r2SCAN+rVV10 run on tris(N,N'-diisopropylformamidinato)yttrium adsorbed on α-cristobalite SiO2(101) with 4.9 single silanols per nm², undissociated, 0.61 molecules/nm² finished: substrate deformation energy E_def,sub = 0.21 eV, adsorbate contribution to the deformation energy = 0.35 eV, interaction energy between the deformed adsorbate and the deformed surface = -1.72 eV, adsorption energy contribution from nonlocal vdW correlation = -0.85 eV
r2SCAN+rVV10 run on AsH3 on hydroxylated monoclinic HfO2(-111) with 2.3 terminal and 2.3 bridging OH per nm², undissociated, 0.76 molecules/nm² finished: substrate deformation energy E_def,sub = 0.07 eV, adsorbate contribution to the deformation energy = 0.04 eV, interaction energy between the deformed adsorbate and the deformed surface = -0.79 eV, adsorption energy contribution from nonlocal vdW correlation = -0.22 eV, change in zero-point vibrational energy on adsorption = 0.07 eV, highest harmonic wavenumber of the adsorbate = 2274 cm-1
r2SCAN+rVV10 run on atomic H adsorbed on bare Si(111), with adatoms and rest atoms (2×2), coverage of 0.65 × 10¹⁴ cm⁻² (remark: the gap nearly closes, so it's sensitive to the cell and method) finished: substrate deformation energy E_def,sub = 0.40 eV, interaction energy between the deformed adsorbate and the deformed surface = -3.63 eV, adsorption energy contribution from nonlocal vdW correlation = 0.00 eV, change in zero-point vibrational energy on adsorption = 0.21 eV, highest harmonic wavenumber of the adsorbate = 2118 cm-1
r2SCAN+rVV10 run on Al(acac)3 adsorbed on hydroxylated α-Al2O3(0001), with 15.3 bridging OH per nm², coverage 0.73 per nm², intact finished: substrate deformation energy E_def,sub = 0.11 eV, adsorbate contribution to the deformation energy = 0.46 eV, interaction energy between the deformed adsorbate and the deformed surface = -1.55 eV, adsorption energy contribution from nonlocal vdW correlation = -0.86 eV
r2SCAN+rVV10 run on Pt(MeCp)Me3 adsorbed on TiN(111), with a full layer of NH in the places of the next N, coverage 1.08 per nm², intact (remark: an idealized termination) finished: substrate deformation energy E_def,sub = 0.03 eV, adsorbate contribution to the deformation energy = 0.00 eV, interaction energy between the deformed adsorbate and the deformed surface = -0.73 eV, adsorption energy contribution from nonlocal vdW correlation = -0.56 eV